Computed values

Within r2SCAN meta-GGA, B2Fe4MnSi (I4/mcm) is found to have a % change in a per 1% change in cell volume of 0.34 and a percent change in lattice parameter c per 1% change in volume of 0.33. Within r2SCAN meta-GGA, D0c AlPt3 (remark: has imaginary modes; without LO-TO splitting) is found to have a top zone-centre optical mode of 310 1/cm. Ge2MgSr3 (Ibam) (600 K) was studied in r2SCAN meta-GGA, where its median mean free path of heat carriers equals 8.7 nm, its κ-weighted median phonon speed equals 2.0 km/s and its thermal-conductivity-weighted median phonon lifetime equals 3.8 ps. Bi2CaSe4 (R-3m) was studied in HSE06 with spin–orbit coupling, where its intrinsic charge-carrier density (ni, 300 K) equals 5.6e+13 cm^-3, its intrinsic charge-carrier density (ni, 600 K) equals 5.8e+16 cm^-3 and its intrinsic charge-carrier density (ni, 900 K) equals 8.8e+17 cm^-3. Within HSE06 with spin–orbit coupling, negative charge carriers (e⁻) in Cd2ClP3 (C2/c) is found to have a thermopower at room temperature for a doping level of 1e+18 cm⁻³ of -424 μV/K, a thermopower at room temperature for a doping level of 1e+19 cm⁻³ of -232 μV/K, a thermopower at room temperature for a doping level of 1e+20 cm⁻³ of -82 μV/K and a thermopower at room temperature for a doping level of 1e+21 cm⁻³ of -16 μV/K. mullite-type Al4Bi2O9 was studied in r2SCAN meta-GGA, where its dE_g/dT at room temperature equals -0.52 meV/K, its energy gap shift due to zero-point motion equals -395 meV, its band gap renormalization at room temperature equals -480 meV, its temperature-induced bandgap shift from 0 K to 300 K equals -85 meV and its mean ε∞ equals 4.00. Within r2SCAN meta-GGA, GeMg2N4Sn (Pmn21) is found to have a strongest infrared line wavenumber of 578 1/cm, an IR intensity of the most intense mode of 1246 km/mol, a sum of infrared (IR) band intensities of 7053 km/mol and a highest infrared-active longitudinal optical mode frequency of 773 1/cm. Negative charge carriers (e⁻) in Sr2P4O12·6H2O (P-1) was studied in r2SCAN with spin–orbit coupling, where its thermopower at 900 K for a doping level of 1e+18 cm⁻³ equals -551 μV/K, its thermopower at 900 K for a doping level of 1e+19 cm⁻³ equals -354 μV/K and its thermopower at 900 K for a doping level of 1e+20 cm⁻³ equals -170 μV/K. Negative charge carriers (e⁻) in AlCuGeTe4 (I-4) was studied in HSE06 with spin–orbit coupling, where its (PF/τ)_max (300 K) equals 3.7 ×10¹⁰ W/(m K² s), its (PF/τ)_max (600 K) equals 14 ×10¹⁰ W/(m K² s) and its (PF/τ)_max (900 K) equals 25 ×10¹⁰ W/(m K² s). AlLa3MgSe7 (P63) (600 K) was studied in r2SCAN+rVV10, where its grain-interior phonon thermal conductivity parallel to a at 100 nm grain size equals 0.60 W m-1 K-1, its κL ∥ b (within one 100 nm grain) equals 0.60 W m-1 K-1 and its c-axis lattice thermal conductivity of a single 100 nm grain equals 0.90 W m-1 K-1. Within r2SCAN+rVV10, Cs2WS4 (Pnma) is found to have an avg. on-site spring constant k of Cs of 29 N/m, an avg. on-site spring constant k of W of 569 N/m and an avg. on-site spring constant k of S of 149 N/m. Within r2SCAN with spin–orbit coupling, holes in Cd(C2H6OS)2(SCN)2 (P-1) is found to have a (PF/τ)_max (300 K) of 11 ×10¹⁰ W/(m K² s), a (PF/τ)_max (600 K) of 14 ×10¹⁰ W/(m K² s) and a (PF/τ)_max (900 K) of 15 ×10¹⁰ W/(m K² s). ordered Mg0.75Zn0.25Te (P-43m) was studied in r2SCAN+rVV10 and r2SCAN (remark: signs depend on the cell's orientation), where its e14 component of the piezoelectric stress tensor equals 0.10 C/m2. Holes in AgInTe3Zn (Cm) was studied in HSE06 with spin–orbit coupling, where its thermopower at 600 K for a doping level of 1e+18 cm⁻³ equals 526 μV/K, its thermopower at 600 K for a doping level of 1e+19 cm⁻³ equals 333 μV/K, its thermopower at 600 K for a doping level of 1e+20 cm⁻³ equals 172 μV/K and its thermopower at 600 K for a doping level of 1e+21 cm⁻³ equals 53 μV/K. Within r2SCAN meta-GGA, CrO4Pd (Cmmm) (300 K) is found to have a 50% quantile of the κL-weighted phonon frequency distribution of 129 1/cm and a 90% quantile of the κL-weighted phonon frequency distribution of 265 1/cm. Holes in KYTe2 (R-3m) was studied in HSE06 with spin–orbit coupling, where its thermopower at 900 K for a doping level of 1e+18 cm⁻³ equals 560 μV/K, its thermopower at 900 K for a doping level of 1e+19 cm⁻³ equals 363 μV/K, its thermopower at 900 K for a doping level of 1e+20 cm⁻³ equals 183 μV/K and its thermopower at 900 K for a doping level of 1e+21 cm⁻³ equals 68 μV/K.